Tl3Ga3S3Te2Se [P31m, No. 157] / rVV10 / elastic constant C33 31.46 GPa / elastic constant C44 10.66 GPa / Poisson's ratio (Hill average) 0.313